DFT results

Bi3Se3O (space group P6_3/m, No. 176), point defect Va_Bi^0, supercell size: 28 atoms, reference: pure elements by vdW-DF3-opt2 (remark: doubtful: it includes the strain energy of another functional's geometry) → formation energy E_f 0.3 eV
Hf3MnIr2 (space group P4/mmm, No. 123) by r2SCAN+rVV10 → calculated band-gap energy 0.0 eV
GeO2(100) surface (space group Pnma, No. 62), film 7.2 angstroms in thickness by HSE06 hybrid DFT → conduction band minimum below the vacuum level 3.6 eV
NbReS2Te2(110) surface (space group Imm2, No. 44), film 15.3 angstroms in thickness by DFT (PBEsol) → average nearest-neighbor distance 2.476 Å, distance between the top and bottom atomic planes of the slab 14.68 Å, closest atom–atom distance 2.302 Å
Au5Cu2(100) surface (space group C2/c, No. 15), film 12.6 angstroms in thickness by r2SCAN meta-GGA → specific surface energy 1.2 J/m2
Pb5CdS3Se3 (space group Pmm2, No. 25) by DD-r2SCANH → calculated widest gap in the density of states around EF 0.795 eV, calculated energy gap between occupied and unoccupied states 0.795 eV
cinnabar (HgS) (space group P3_221, No. 154), point defect Hf_Hg, 1 out of 12 by HSE06 hybrid DFT → calculated widest gap in the density of states around EF 0.266 eV, calculated energy gap between occupied and unoccupied states 0.155 eV; vs experimental value: undoped HgS (P3121): band gap = 2.0 eV (red form)
Y3NbRu4(110) surface (space group P4/mmm, No. 123), film 9.3 angstroms in thickness by HISS (remark: doubtful: it includes the strain energy of another functional's geometry) → specific surface energy 2.0 J/m2
La2Ni4AlP3 (space group P-4m2, No. 115), point defect Zn_Al, 1 out of 4 by DFT (PBEsol) → density of states within about 0.4 eV of the Fermi energy 0.571 states/eV per atom
YTaN2O(001) surface (space group Pnma, No. 62), film 11.0 angstroms in thickness by r2SCAN meta-GGA → ionisation energy 5.1 eV
PtPdTeSe3 (space group Pc, No. 7), point defect Pd_i^0, 24-atom supercell by DFT (PBEsol) → largest displacement magnitude among host-lattice atoms 0.408 Å
LaPd3S4 (space group Pm-3n, No. 223), point defect Va_Pd^0, 32-atom supercell by r2SCAN meta-GGA → calculated energy gap between occupied and unoccupied states 0.000 eV